## intermetallic Mn₄Co₅Ga in P4/mmm
DFT-r2SCAN results
calculated energy gap: 0.00 eV

## BaScF5 in C2/c
DFT-r2SCAN results
formation energy: -4.24 eV atom⁻¹

## Ca₂Ni₃Ge₂ (calcium nickel germanide) in Pmma
DFT-r2SCAN results
formation energy: -0.51 eV atom⁻¹

## beta-Ga2O3 in C2/m
an optimally tuned hybrid with spin-orbit coupling results
calculated energy gap: 5.19 eV
expt.: band gap = 4.9 eV (direct)